Computed values

Task: estimate the SevenNet-l3i5 (machine-learned potential) result for Ge substituting for Si in Li2Si (space group R-3m) (1 in 8).
Answer: substitution energy E_sub -0.22 eV

Task: estimate the r²SCAN+rVV10 result for Au substituting for Os in ThOs2Si2 (space group I4/mmm) (1 in 10).
Answer: substitution energy E_sub 0.75 eV

Q: What does PET-MAD-S 1.6 (machine-learned potential) give for carbon-site sulfur in Ti4InAlC2 (space group P-6m2) (substituted fraction x = 1/8)?
A: The substitution energy E_sub is -0.08 eV.

Q: What does AM05 give for nitrogen-site sulfur in Hf4CN3 (space group Pm-3m) (substituted fraction x = 1/12) (remark: doubtful: it includes the strain energy of another functional's geometry)?
A: The substitution energy E_sub is 2.62 eV.

Q: What does MACE-MPA-0 (machine-learned potential) give for oxygen-site nitrogen (next to 3 O, 2 Ta and 2 Y) in YTaO4 (space group P21) (substituted fraction x = 1/16)?
A: The substitution energy E_sub is 4.33 eV.

Task: estimate the MACE-MPA-0 (machine-learned potential) result for selenium-site phosphorus in stannite Cu2ZnSnSe4 (substituted fraction x = 1/16).
Answer: substitution energy E_sub 0.63 eV

Task: estimate the LAK result for oxygen-site nitrogen in rutile HfO2 (substituted fraction x = 1/16) (remark: doubtful: it includes the strain energy of another functional's geometry).
Answer: substitution energy E_sub 5.44 eV

Task: estimate the DFT-r2SCAN result for silicon-site magnesium (site 1 of 5) in Si5C (space group C2/m) (substituted fraction x = 1/20) (remark: doubtful: it includes the strain energy of another functional's geometry).
Answer: substitution energy E_sub 1.70 eV

Q: What does DFT (LDA) give for Ba substituting for K in KNaTiF6 (space group F-43m) (1 in 4) (remark: doubtful: it includes the strain energy of another functional's geometry)?
A: The substitution energy E_sub is -1.58 eV.

Task: estimate the PBE+D3(BJ) result for sulfur-site bromine in Sn2SSe3 (space group P2/m) (substituted fraction x = 1/4).
Answer: substitution energy E_sub -0.39 eV

Q: What does DFT-PBEsol give for tin-site antimony (4-fold site) in SnCSi (space group P3m1) (substituted fraction x = 1/8)?
A: The substitution energy E_sub is 1.30 eV.

Task: estimate the DFT (LDA) result for iodine-site bromine in KNaI2 (space group R-3m) (substituted fraction x = 1/14) (remark: doubtful: it includes the strain energy of another functional's geometry).
Answer: substitution energy E_sub -0.46 eV